luzonite-type InGa3P4 (#215); PET-OMat-S (machine-learned potential); K0 69 GPa